Formula; Symmetry; Case; Functional; Result
B-V2O5; #15; temperature: 900, carriers: electrons, doping: 19; r2SCAN; "mobility of electrons at 900 K by AMSET along the second-best axis 1 cm²/(V s); share of polar phonons in the pure crystal's scattering of electrons at 900 K 99 %; rate at which polar phonons scatter electrons in the pure crystal at 900 K 425.7 per ps; mobility with 10¹⁹ electrons per cm³ at 900 K by AMSET 2 cm²/(V s); conductivity with 10¹⁹ electrons per cm³ at 900 K by AMSET 4 S/cm; peak power factor with electrons at 900 K by AMSET along the best axis 16.3 μW/(cm K²)"
Al2Ga2Li5; #164; -; PBEsol; volume 15.0 Å³/atom